Formula & Functional & D(E$_F$) [states/eV per atom] & Fermi-surface average of v$_F$ [10⁵ m/s] \\
\hline
1T-iridium ditelluride & LDA & 0.569 & 6.118 \\